Simulation summary

[r2SCAN] amorphous Co₀.₆₁Ta₀.₁₇B₀.₂₂ (remark: a learned potential made the glass): mass per unit volume = 10.71 g/cm³, average CN = 11.9, average bond length d_avg = 2.463 Å, formation energy E_f = -0.0653 eV per atom
[r2SCAN] amorphous Si₀.₄Al₀.₃₁Ti₀.₁₉B₀.₁O₁.₇₉₅ (remark: a learned potential made the glass): ε(0) = 6.73
[r²SCAN+rVV10] amorphous Al40Mg33Hf27 oxide (remark: a learned potential made the glass): mass per unit volume = 5.310 g/cm³, E-modulus = 144 GPa, mean number of nearest neighbours around a cation = 5.12, average bond length d_avg = 1.973 Å, formation energy E_f = -3.30 eV per atom
[r²SCAN with HSE06's shift] amorphous In₀.₆₅Ge₀.₂₂Zn₀.₁₃O₁.₅₄₅ (remark: a learned potential made the glass): index of refraction at 633 nm = 2.040
[r2SCAN] amorphous Si₀.₅₄Li₀.₃Al₀.₁₆O₁.₄₇ (remark: a learned potential made the glass): ε(0) = 5.28
[r²SCAN+rVV10] amorphous Sn₀.₅₇Zn₀.₃₅W₀.₀₈O₁.₇₃ (remark: a learned potential made the glass): mass per unit volume = 6.409 g/cm³, E-modulus = 112 GPa, mean number of nearest neighbours around a cation = 5.32, average bond length d_avg = 2.028 Å, formation energy E_f = -1.76 eV per atom
[r²SCAN+rVV10] amorphous Sb₀.₂₄Te₀.₁₈S₀.₅₈ (remark: a learned potential made the glass): mass per unit volume = 4.104 g/cm³, E-modulus = 19.0 GPa, average bond length d_avg = 2.482 Å, formation energy E_f = -0.0661 eV per atom
[r2SCAN] amorphous Al₀.₅₁Hf₀.₃₃Ti₀.₁₆O₁.₇₄₅ (remark: a learned potential made the glass): ε(0) = 14.7